## InGaZnO4 (amorphous, low density, 5.24 g/cm³), O atom (neighbours Zn at 1.86 Å (which has 4 O), Zn at 1.91 Å (4 O), In at 2.11 Å (5 O)), non-defective cell, melt-quench realization 3, spectrum broadened by 1 eV, photon energies calibrated using the experimental ZnO peak
r2SCAN with a full core hole results
remark: not checked against measurements; a learned potential made the glass
peak cross-section of the O K-edge absorption (1st of 2 peaks): 0.90 Mb
peak cross-section of the O K-edge absorption (2nd of 2 peaks): 0.96 Mb